Simulation summary

Y5Ni2Bi in I4/mcm, #140, r2SCAN-optimized geometry by PBEsol + Boltzmann transport with a constant mean free path (remark: the same calculation in r2SCAN missed its lab check) → ordinary weak-field Hall coefficient at 295 K (negative if electron-like) (field along a) 2.50 ×10⁻¹⁰ m³/C, ordinary weak-field Hall coefficient at 295 K (negative if electron-like) (field along c) -6.38 ×10⁻¹⁰ m³/C, ordinary weak-field Hall coefficient at 295 K (negative if electron-like) (averaged over directions) -0.459 ×10⁻¹⁰ m³/C
D023-ZrGa3 in I4/mmm, #139 by r2SCAN + Boltzmann transport with electron-phonon scattering (remark: this method missed its lab check on Hall coefficients for a constant mean free path; so anisotropic that a polycrystal's value can lie far from the mean) → ordinary weak-field Hall coefficient at 295 K (negative if electron-like) (field along a) -3.44 ×10⁻¹⁰ m³/C, ordinary weak-field Hall coefficient at 295 K (negative if electron-like) (field along c) -1.54 ×10⁻¹⁰ m³/C, ordinary weak-field Hall coefficient at 295 K (negative if electron-like) (averaged over directions) -2.80 ×10⁻¹⁰ m³/C, phonon-limited Hall mobility at 295 K (from the means over directions) 22 cm²/(V s)
Au2InGa2 in P6_3/mmc, #194, r2SCAN-optimized geometry by r2SCAN + spin-orbit coupling + Boltzmann transport with a constant relaxation time (remark: the same calculation in r2SCAN missed its lab check on Hall coefficients for a constant mean free path) → ordinary weak-field Hall coefficient at 295 K (negative if electron-like) (field along a) -0.105 ×10⁻¹⁰ m³/C, ordinary weak-field Hall coefficient at 295 K (negative if electron-like) (field along c) 1.93 ×10⁻¹⁰ m³/C, ordinary weak-field Hall coefficient at 295 K (negative if electron-like) (averaged over directions) 0.574 ×10⁻¹⁰ m³/C
LaNi in Cmcm, r2SCAN structure, axes a < c < b by PBEsol + Boltzmann transport with a constant mean free path (remark: the same calculation in r2SCAN missed its lab check; so anisotropic that a polycrystal's value can lie far from the mean) → ordinary weak-field Hall coefficient at 295 K (negative if electron-like) (field along a) -2.99 ×10⁻¹⁰ m³/C, ordinary weak-field Hall coefficient at 295 K (negative if electron-like) (field along b) 0.140 ×10⁻¹⁰ m³/C, ordinary weak-field Hall coefficient at 295 K (negative if electron-like) (field along c) -0.125 ×10⁻¹⁰ m³/C, ordinary weak-field Hall coefficient at 295 K (negative if electron-like) (averaged over directions) -0.991 ×10⁻¹⁰ m³/C
Rh3Te8 in R-3, #148, r2SCAN-optimized geometry by PBEsol + Boltzmann transport with a constant mean free path (remark: the same calculation in r2SCAN missed its lab check; without dispersion, so weakly bound layers or chains may lie too far apart; so anisotropic that a polycrystal's value can lie far from the mean) → ordinary weak-field Hall coefficient at 295 K (negative if electron-like) (field along a) -19.2 ×10⁻¹⁰ m³/C, ordinary weak-field Hall coefficient at 295 K (negative if electron-like) (field along c) -14.7 ×10⁻¹⁰ m³/C, ordinary weak-field Hall coefficient at 295 K (negative if electron-like) (averaged over directions) -17.7 ×10⁻¹⁰ m³/C
MgPt5P in P4/mmm, #123, r2SCAN-optimized geometry by r2SCAN + Boltzmann transport with a constant relaxation time (remark: this method missed its lab check on Hall coefficients for a constant mean free path) → ordinary weak-field Hall coefficient at 295 K (negative if electron-like) (field along a) 5.05 ×10⁻¹⁰ m³/C, ordinary weak-field Hall coefficient at 295 K (negative if electron-like) (field along c) 0.934 ×10⁻¹⁰ m³/C, ordinary weak-field Hall coefficient at 295 K (negative if electron-like) (averaged over directions) 3.68 ×10⁻¹⁰ m³/C
Ca2Ni3Ge2 in Pmma, r2SCAN structure, axes b < c < a by r2SCAN + spin-orbit coupling + Boltzmann transport with a constant mean free path (remark: the same calculation in r2SCAN missed its lab check; so anisotropic that a polycrystal's value can lie far from the mean) → ordinary weak-field Hall coefficient at 295 K (negative if electron-like) (field along a) -3.18 ×10⁻¹⁰ m³/C, ordinary weak-field Hall coefficient at 295 K (negative if electron-like) (field along b) 7.25 ×10⁻¹⁰ m³/C, ordinary weak-field Hall coefficient at 295 K (negative if electron-like) (field along c) 2.33 ×10⁻¹⁰ m³/C, ordinary weak-field Hall coefficient at 295 K (negative if electron-like) (averaged over directions) 2.13 ×10⁻¹⁰ m³/C
NbPS in Immm, r2SCAN structure, axes a < b < c by LAK + Boltzmann transport with a constant mean free path (remark: the same calculation in r2SCAN missed its lab check; so anisotropic that a polycrystal's value can lie far from the mean) → ordinary weak-field Hall coefficient at 295 K (negative if electron-like) (field along a) 3.16 ×10⁻¹⁰ m³/C, ordinary weak-field Hall coefficient at 295 K (negative if electron-like) (field along b) -13.1 ×10⁻¹⁰ m³/C, ordinary weak-field Hall coefficient at 295 K (negative if electron-like) (field along c) -2.10 ×10⁻¹⁰ m³/C, ordinary weak-field Hall coefficient at 295 K (negative if electron-like) (averaged over directions) -4.00 ×10⁻¹⁰ m³/C
Tl in Fm-3m, r2SCAN structure by HSE06 + Boltzmann transport with a constant relaxation time (remark: the same calculation in r2SCAN missed its lab check on Hall coefficients for a constant mean free path; the lattice has imaginary phonons at 295 K in one or more functionals) → ordinary weak-field Hall coefficient at 295 K (negative if electron-like) 0.127 ×10⁻¹⁰ m³/C
CdMo6Se8 in R-3, r2SCAN structure by r2SCAN + Boltzmann transport with a constant relaxation time (remark: this method missed its lab check on Hall coefficients for a constant mean free path) → ordinary weak-field Hall coefficient at 295 K (negative if electron-like) (field along a) 9.98 ×10⁻¹⁰ m³/C, ordinary weak-field Hall coefficient at 295 K (negative if electron-like) (field along c) 19.6 ×10⁻¹⁰ m³/C, ordinary weak-field Hall coefficient at 295 K (negative if electron-like) (averaged over directions) 13.2 ×10⁻¹⁰ m³/C
LaCoAl4 in Pmma, #51, r²SCAN geometry, b < c < a setting by PBEsol + Boltzmann transport with a constant relaxation time (remark: the same calculation in r2SCAN missed its lab check on Hall coefficients for a constant mean free path; a component's sign depends on the scattering that is assumed) → ordinary weak-field Hall coefficient at 295 K (negative if electron-like) (field along a) 27.3 ×10⁻¹⁰ m³/C, ordinary weak-field Hall coefficient at 295 K (negative if electron-like) (field along b) 21.3 ×10⁻¹⁰ m³/C, ordinary weak-field Hall coefficient at 295 K (negative if electron-like) (field along c) 40.2 ×10⁻¹⁰ m³/C, ordinary weak-field Hall coefficient at 295 K (negative if electron-like) (averaged over directions) 29.6 ×10⁻¹⁰ m³/C
Li2AuSn in F-43m, r2SCAN structure by r2SCAN + spin-orbit coupling + Boltzmann transport with a constant relaxation time (remark: the same calculation in r2SCAN missed its lab check on Hall coefficients for a constant mean free path) → ordinary weak-field Hall coefficient at 295 K (negative if electron-like) 2.28 ×10⁻¹⁰ m³/C
TaPt3 in Pmmn, #59, structure optimized with r2SCAN, axes chosen so that b > c > a by r2SCAN + Boltzmann transport with a constant mean free path (remark: this method missed its lab check; so anisotropic that a polycrystal's value can lie far from the mean) → ordinary weak-field Hall coefficient at 295 K (negative if electron-like) (field along a) 3.40 ×10⁻¹⁰ m³/C, ordinary weak-field Hall coefficient at 295 K (negative if electron-like) (field along b) 1.56 ×10⁻¹⁰ m³/C, ordinary weak-field Hall coefficient at 295 K (negative if electron-like) (field along c) 1.08 ×10⁻¹⁰ m³/C, ordinary weak-field Hall coefficient at 295 K (negative if electron-like) (averaged over directions) 2.01 ×10⁻¹⁰ m³/C
La3Te4 in I-43d, r2SCAN structure by r2SCAN + Boltzmann transport with a constant relaxation time (remark: this method missed its lab check on Hall coefficients for a constant mean free path; without dispersion, so weakly bound layers or chains may lie too far apart) → ordinary weak-field Hall coefficient at 295 K (negative if electron-like) -15.9 ×10⁻¹⁰ m³/C
MoCo2B4 in Immm, #71, lattice constants ordered as a < b < c by r2SCAN + Boltzmann transport with electron-phonon scattering (remark: this method missed its lab check on Hall coefficients for a constant mean free path; may not be converged) → ordinary weak-field Hall coefficient at 295 K (negative if electron-like) (field along a) 0.242 ×10⁻¹⁰ m³/C, ordinary weak-field Hall coefficient at 295 K (negative if electron-like) (field along b) -1.62 ×10⁻¹⁰ m³/C, ordinary weak-field Hall coefficient at 295 K (negative if electron-like) (field along c) 0.733 ×10⁻¹⁰ m³/C, ordinary weak-field Hall coefficient at 295 K (negative if electron-like) (averaged over directions) -0.215 ×10⁻¹⁰ m³/C, phonon-limited Hall mobility at 295 K (from the means over directions) 2.0 cm²/(V s)
NiRhP in P-62m, #189, r2SCAN-optimized geometry by r2SCAN + spin-orbit coupling + Boltzmann transport with a constant mean free path (remark: the same calculation in r2SCAN missed its lab check; the mean Hall coefficient's sign depends on the scattering that is assumed) → ordinary weak-field Hall coefficient at 295 K (negative if electron-like) (field along a) 5.14 ×10⁻¹⁰ m³/C, ordinary weak-field Hall coefficient at 295 K (negative if electron-like) (field along c) 1.61 ×10⁻¹⁰ m³/C, ordinary weak-field Hall coefficient at 295 K (negative if electron-like) (averaged over directions) 3.97 ×10⁻¹⁰ m³/C
B2 YTl, r2SCAN-optimized geometry by PBEsol + Boltzmann transport with a constant relaxation time (remark: the same calculation in r2SCAN missed its lab check on Hall coefficients for a constant mean free path) → ordinary weak-field Hall coefficient at 295 K (negative if electron-like) -10.2 ×10⁻¹⁰ m³/C
Pt8In2As in P4/mmm, #123, r2SCAN-optimized geometry by r2SCAN + Boltzmann transport with a constant relaxation time (remark: this method missed its lab check on Hall coefficients for a constant mean free path) → ordinary weak-field Hall coefficient at 295 K (negative if electron-like) (field along a) 5.62 ×10⁻¹⁰ m³/C, ordinary weak-field Hall coefficient at 295 K (negative if electron-like) (field along c) 9.56 ×10⁻¹⁰ m³/C, ordinary weak-field Hall coefficient at 295 K (negative if electron-like) (averaged over directions) 6.93 ×10⁻¹⁰ m³/C
V2IrB2 in Pnnm, #58, r2SCAN-relaxed structure, c < a < b by HSE06 + Boltzmann transport with a constant relaxation time (remark: the same calculation in r2SCAN missed its lab check on Hall coefficients for a constant mean free path; a component's sign depends on the scattering that is assumed; so anisotropic that a polycrystal's value can lie far from the mean) → ordinary weak-field Hall coefficient at 295 K (negative if electron-like) (field along a) -1.57 ×10⁻¹⁰ m³/C, ordinary weak-field Hall coefficient at 295 K (negative if electron-like) (field along b) -0.156 ×10⁻¹⁰ m³/C, ordinary weak-field Hall coefficient at 295 K (negative if electron-like) (field along c) -0.534 ×10⁻¹⁰ m³/C, ordinary weak-field Hall coefficient at 295 K (negative if electron-like) (averaged over directions) -0.752 ×10⁻¹⁰ m³/C
SrRu2As2 in I4/mmm, #139, r2SCAN-optimized geometry by HSE06 + Boltzmann transport with a constant relaxation time (remark: the same calculation in r2SCAN missed its lab check on Hall coefficients for a constant mean free path; the mean Hall coefficient's sign depends on the scattering that is assumed) → ordinary weak-field Hall coefficient at 295 K (negative if electron-like) (field along a) 4.56 ×10⁻¹⁰ m³/C, ordinary weak-field Hall coefficient at 295 K (negative if electron-like) (field along c) -12.8 ×10⁻¹⁰ m³/C, ordinary weak-field Hall coefficient at 295 K (negative if electron-like) (averaged over directions) -1.23 ×10⁻¹⁰ m³/C
K6ZnBi5 in Pmmn, r2SCAN structure, axes a < c < b by HSE06 + Boltzmann transport with a constant relaxation time (remark: the same calculation in r2SCAN missed its lab check on Hall coefficients for a constant mean free path; without dispersion, so weakly bound layers or chains may lie too far apart; its Fermi surface is small, so slight doping could change this greatly; the mean Hall coefficient's sign depends on the scattering that is assumed; so anisotropic that a polycrystal's value can lie far from the mean; numerically unsure, as it hardly conducts in one direction) → ordinary weak-field Hall coefficient at 295 K (negative if electron-like) (field along a) -674 ×10⁻¹⁰ m³/C, ordinary weak-field Hall coefficient at 295 K (negative if electron-like) (field along b) -37.1 ×10⁻¹⁰ m³/C, ordinary weak-field Hall coefficient at 295 K (negative if electron-like) (field along c) -9.21 ×10⁻¹⁰ m³/C, ordinary weak-field Hall coefficient at 295 K (negative if electron-like) (averaged over directions) -240 ×10⁻¹⁰ m³/C
Hf5NiSn3 in P6_3/mcm, #193, r2SCAN-optimized geometry by r2SCAN + spin-orbit coupling + Boltzmann transport with a constant mean free path (remark: the same calculation in r2SCAN missed its lab check; a component's sign depends on the scattering that is assumed; so anisotropic that a polycrystal's value can lie far from the mean) → ordinary weak-field Hall coefficient at 295 K (negative if electron-like) (field along a) -1.54 ×10⁻¹⁰ m³/C, ordinary weak-field Hall coefficient at 295 K (negative if electron-like) (field along c) -3.85 ×10⁻¹⁰ m³/C, ordinary weak-field Hall coefficient at 295 K (negative if electron-like) (averaged over directions) -2.31 ×10⁻¹⁰ m³/C
BaIrIn4 in Pmma, #51, r²SCAN geometry, b < c < a setting by LAK + Boltzmann transport with a constant mean free path (remark: the same calculation in r2SCAN missed its lab check) → ordinary weak-field Hall coefficient at 295 K (negative if electron-like) (field along a) 8.06 ×10⁻¹⁰ m³/C, ordinary weak-field Hall coefficient at 295 K (negative if electron-like) (field along b) 14.1 ×10⁻¹⁰ m³/C, ordinary weak-field Hall coefficient at 295 K (negative if electron-like) (field along c) 9.69 ×10⁻¹⁰ m³/C, ordinary weak-field Hall coefficient at 295 K (negative if electron-like) (averaged over directions) 10.6 ×10⁻¹⁰ m³/C
Rh2Ge in Pnma, #62, structure optimized with r2SCAN, axes chosen so that c > a > b by LAK + Boltzmann transport with a constant mean free path (remark: the same calculation in r2SCAN missed its lab check) → ordinary weak-field Hall coefficient at 295 K (negative if electron-like) (field along a) 1.78 ×10⁻¹⁰ m³/C, ordinary weak-field Hall coefficient at 295 K (negative if electron-like) (field along b) -1.63 ×10⁻¹⁰ m³/C, ordinary weak-field Hall coefficient at 295 K (negative if electron-like) (field along c) -4.48 ×10⁻¹⁰ m³/C, ordinary weak-field Hall coefficient at 295 K (negative if electron-like) (averaged over directions) -1.45 ×10⁻¹⁰ m³/C
Li2CuSn in F-43m, #216, r2SCAN-optimized geometry by HSE06 + Boltzmann transport with a constant mean free path (remark: the same calculation in r2SCAN missed its lab check) → ordinary weak-field Hall coefficient at 295 K (negative if electron-like) 2.16 ×10⁻¹⁰ m³/C
LuNi4As2 in P4_2/mnm, #136, r2SCAN-optimized geometry by r2SCAN + Boltzmann transport with a constant mean free path (remark: this method missed its lab check; the mean Hall coefficient's sign depends on the scattering that is assumed; the bands' parts of the mean Hall coefficient nearly cancel, so unequal scattering could change even its sign; so anisotropic that a polycrystal's value can lie far from the mean) → ordinary weak-field Hall coefficient at 295 K (negative if electron-like) (field along a) -2.51 ×10⁻¹⁰ m³/C, ordinary weak-field Hall coefficient at 295 K (negative if electron-like) (field along c) -0.437 ×10⁻¹⁰ m³/C, ordinary weak-field Hall coefficient at 295 K (negative if electron-like) (averaged over directions) -1.82 ×10⁻¹⁰ m³/C
nickelphosphide (Ni3P), r2SCAN-optimized geometry by HSE06 + Boltzmann transport with a constant relaxation time (remark: the same calculation in r2SCAN missed its lab check on Hall coefficients for a constant mean free path; so anisotropic that a polycrystal's value can lie far from the mean) → ordinary weak-field Hall coefficient at 295 K (negative if electron-like) (field along a) 0.386 ×10⁻¹⁰ m³/C, ordinary weak-field Hall coefficient at 295 K (negative if electron-like) (field along c) 1.40 ×10⁻¹⁰ m³/C, ordinary weak-field Hall coefficient at 295 K (negative if electron-like) (averaged over directions) 0.723 ×10⁻¹⁰ m³/C
Heusler Ni2ZnGe, r2SCAN-optimized geometry by r2SCAN + Boltzmann transport with a constant relaxation time (remark: this method missed its lab check on Hall coefficients for a constant mean free path) → ordinary weak-field Hall coefficient at 295 K (negative if electron-like) 0.500 ×10⁻¹⁰ m³/C
Zr5Pb3Te in P6_3/mcm, #193, r2SCAN-optimized geometry by PBEsol + Boltzmann transport with a constant relaxation time (remark: the same calculation in r2SCAN missed its lab check on Hall coefficients for a constant mean free path) → ordinary weak-field Hall coefficient at 295 K (negative if electron-like) (field along a) 24.3 ×10⁻¹⁰ m³/C, ordinary weak-field Hall coefficient at 295 K (negative if electron-like) (field along c) -16.9 ×10⁻¹⁰ m³/C, ordinary weak-field Hall coefficient at 295 K (negative if electron-like) (averaged over directions) 10.5 ×10⁻¹⁰ m³/C
Rb2LaNb2O7 in Cmcm, r2SCAN structure, axes c < b < a by r2SCAN + spin-orbit coupling + Boltzmann transport with a constant mean free path (remark: the same calculation in r2SCAN missed its lab check; the mean Hall coefficient's sign depends on the scattering that is assumed; may not be converged; so anisotropic that a polycrystal's value can lie far from the mean; numerically unsure, as it hardly conducts in one direction) → ordinary weak-field Hall coefficient at 295 K (negative if electron-like) (field along a) -11.4 ×10⁻¹⁰ m³/C, ordinary weak-field Hall coefficient at 295 K (negative if electron-like) (field along b) -27.8 ×10⁻¹⁰ m³/C, ordinary weak-field Hall coefficient at 295 K (negative if electron-like) (field along c) -25.4 ×10⁻¹⁰ m³/C, ordinary weak-field Hall coefficient at 295 K (negative if electron-like) (averaged over directions) -21.5 ×10⁻¹⁰ m³/C
CsCl-type LiHg, r2SCAN-optimized geometry by PBEsol + Boltzmann transport with a constant relaxation time (remark: the same calculation in r2SCAN missed its lab check on Hall coefficients for a constant mean free path) → ordinary weak-field Hall coefficient at 295 K (negative if electron-like) -0.908 ×10⁻¹⁰ m³/C
Zr5Ge3 in P6_3/mcm, #193, r2SCAN-optimized geometry by HSE06 + Boltzmann transport with a constant relaxation time (remark: the same calculation in r2SCAN missed its lab check on Hall coefficients for a constant mean free path) → ordinary weak-field Hall coefficient at 295 K (negative if electron-like) (field along a) 1.45 ×10⁻¹⁰ m³/C, ordinary weak-field Hall coefficient at 295 K (negative if electron-like) (field along c) 15.5 ×10⁻¹⁰ m³/C, ordinary weak-field Hall coefficient at 295 K (negative if electron-like) (averaged over directions) 6.12 ×10⁻¹⁰ m³/C